Computed values

## AgInGeSe4 (space group I-4)
DD-r2SCANH results
calculated band gap: 2.1 eV
expt.: AgInGeSe4 (tetragonal): band gap = 1.58 eV

## Zn2HgSe2Te (space group Cm)
Stillinger-Weber (force field) results
Hill shear modulus: 23.02 GPa
Young's modulus E in the Hill approximation: 61.70 GPa
VRH Poisson's ratio: 0.340
vL (polycrystal): 3.801 km s⁻¹
transverse elastic wave velocity in the polycrystal: 1.870 km s⁻¹
elastic Debye temperature θD: 211.2 K

## 1T-molybdenum ditelluride
HSE06 hybrid DFT results
electronic DOS in a window of about ±0.2 eV centered on the Fermi energy: 0.303 states/eV per atom
Fermi velocity averaged over the Fermi surface: 3.709 10⁵ m/s

## ordered InP0.4As0.4Sb0.2 (space group R3m)
optB88-vdW results
remark: doubtful: it includes the strain energy of another functional's geometry
formation enthalpy: -0.2 eV/atom

## In4LaCd intermetallic (space group P4/mmm)
r2SCAN meta-GGA results
ρ: 7.372 g/cm^3
average nearest-neighbour interatomic distance: 3.117 angstrom
lattice constant a: 3.961 angstrom
unit-cell edge length c: 10.20 angstrom
average nearest-neighbor distance at the 13-coordinate In site: 3.441 angstrom

## sodium lead mercury chloride Na2PbHgCl6 (space group R3), -1.5% uniaxial strain along [1-100]
r2SCAN meta-GGA results
unit-cell edge length c: 19.03 angstrom
ρ: 4.120 g/cm^3
average nearest-neighbour interatomic distance: 2.708 angstrom
shortest Pb–X distance (X in the first shell): 2.820 angstrom
longest Pb–X distance (X = first-shell neighbor): 2.973 angstrom
average lateral strain: 0.583 %

## tantalum tungsten tin sulfide Ta2WSnS8 (space group P3m1)
r2SCAN+rVV10 results
volume: 20 A^3/atom

## YSc2In3N6 (space group P3m1)
PET-OMat-S (machine-learned potential) results
min. optical phonon freq. at Γ (imag. as negative): 62.80 cm-1
average lattice thermal conductivity at 300 K: 5.272 W/mK
κL (⊥ c, 300 K): 5.522 W/mK
κL along the c axis at 300 K: 4.773 W/mK
orientation-averaged phonon thermal conductivity at 300 K for isotopically pure material: 5.274 W/mK

## tantalum niobium tungsten selenide Ta2NbWSe6 (space group R3)
DFT-LDA results
remark: doubtful: it includes the strain energy of another functional's geometry
formation enthalpy: -0.5 eV/atom

## CsNa2Bi intermetallic (space group Pmmn)
MACE-MPA-0 (machine-learned potential) results
min. optical phonon freq. at Γ (imag. as negative): 36.60 cm-1

## Li2CdCl2Br2 (space group Cmmm)
PET-MAD-S 1.6 (machine-learned potential) results
formation enthalpy: -1.7 eV/atom

## RuRh3 intermetallic (space group Pm-3m)
DFT (PBEsol) results
formation enthalpy: 0.0 eV/atom

## Ru2PdAl3 intermetallic (space group Cmmm)
r2SCAN meta-GGA results
formation enthalpy: -0.9 eV/atom

## AgInGa2 intermetallic (space group Pmm2)
DFT (PBEsol) results
Hill shear modulus: 5.37 GPa
Young's modulus E in the Hill approximation: 15.67 GPa
VRH Poisson's ratio: 0.459
vL (polycrystal): 2.995 km s⁻¹
transverse elastic wave velocity in the polycrystal: 0.823 km s⁻¹
elastic Debye temperature θD: 104.8 K

## MnIrPtAl intermetallic (space group F-43m)
r2SCAN+rVV10 results
net magnetization: 1.2 Bohr magnetons per atom

## CoPtCu10 intermetallic (space group C2/m), at 3 GPa
EAM (force field) results
volume: 11 A^3/atom

## cadmium hafnium oxide Cd2HfO4 (space group C2/m)
optB88-vdW results
remark: without LO-TO splitting
maximum zone-center phonon frequency (no LO-TO splitting): 662 cm-1

## SrO3 (space group Aea2), +3% shear strain between [100] and [010]
r2SCAN+D4 results
static εr: 9

## magnesium metastannate (space group P21/m), on the lattice of MgGeO3
DD-RSH-CAM results
calculated band gap: 5.0 eV
expt.: MgSnO3 (phase not stated): optical gap = 3.38 eV (film, direct allowed, spray-deposited from 1:1 Mg:Sn solution, annealed at 500 C, Tauc plot)

## In2At3 (space group I41/amd)
DFT (PBEsol) results
ρ: 7.428 g/cm^3
average nearest-neighbour interatomic distance: 3.386 angstrom
lattice constant a: 6.618 angstrom
unit-cell edge length c: 17.55 angstrom
average nearest-neighbor distance at the 11-coordinate In site: 3.761 angstrom

## Sr2SCl2 (space group P-3m1)
rev-vdW-DF2 results
volume: 29 A^3/atom

## Al2CS (space group P-4m2)
PET-OMat-S (machine-learned potential) results
volume: 15 A^3/atom

## YZnGa2Al4 intermetallic (space group P4/mmm)
MACE-MPA-0 (machine-learned potential) results
Hill shear modulus: 28.27 GPa
Young's modulus E in the Hill approximation: 74.94 GPa
stiffness matrix element C11: 113.3 GPa
stiffness matrix element C12: 48.31 GPa
stiffness matrix element C13: 59.91 GPa
stiffness matrix element C33: 84.70 GPa

## VP2 (space group C2/m)
DFT-LDA results
remark: doubtful: it includes the strain energy of another functional's geometry
formation enthalpy: -0.7 eV/atom

## c-boron arsenide, +1.6% uniaxial strain along [110], other dimensions held
GFN1-xTB (tight binding) results
min. optical phonon freq. at Γ (imag. as negative): 679.8 cm-1

## TiGeTe4 (space group P21212)
optB86b-vdW results
remark: doubtful: it includes the strain energy of another functional's geometry
formation enthalpy: -0.3 eV/atom

## TiMoGeC3 (space group P3m1)
DFT (PBEsol) results
volume: 12 A^3/atom

## magnesium lanthanum tin oxide MgLa2SnO6 (space group R-3)
DFT (PBEsol) results
static εr: 78
expt.: LaMg0.5Sn0.5O3 (alloy, P21/c): static permittivity = 20 (ceramic, microwave frequency)

## YAl3N4 (space group I-42m), on the lattice of YGa3N4
EV93 results
calculated smallest valence-to-conduction band gap at the same k-point: 3.134 eV

## B4PAs2Sb (space group Pmm2)
HSE06 hybrid DFT results
calculated smallest valence-to-conduction band gap at the same k-point: 1.344 eV

## titanium tantalum carbide TiTaC2 (space group P-3m1)
OFR2 results
electronic DOS in a window of about ±0.4 eV centered on the Fermi energy: 0.267 states/eV per atom

## Mg6CdZnSe8 (space group P4/mmm), on the lattice of Mg6CdZnS8
r2SCAN meta-GGA results
remark: doubtful
electronic DOS in a window of about ±0.4 eV centered on the Fermi energy: 0.037 states/eV per atom